Computed values

the reaction H2O* → OH* + H* on Ru(0001) precovered with 3.1 Me-amd per nm², 1.59 nm² cell, Me-amd: N,N'-dimethylacetamidinate; optB88-vdW//rev-vdW-DF2 (remark: the same calculation in rev-vdW-DF2 missed its lab check on clean surfaces' barriers; the clean surface's cell may differ in width); energy of the transition state less that on the clean surface, both relative to the gas -0.25 eV
H2O2(ads) → OOH(ads) + H(ads) on Mo(110) at a CH2CHCHCH2 precoverage of 1.8 nm⁻², 1.12 nm² cell; r²SCAN+rVV10//rev-vdW-DF2 (remark: the same calculation in rev-vdW-DF2 missed its lab check on clean surfaces' barriers; the layer has a lower arrangement that the search missed; only an estimate, as no saddle converged; a reactant or product has no intact minimum; the clean surface's value is doubtful); energy of the transition state less that on the clean surface, both relative to the gas 0.31 eV